DFT results

Calculations on the (11-20) surface of Al3InAs4 (space group P3m1) (6.1 Å thick layer) with PBEsol yield a surface formation energy of 0.7 J/m^2.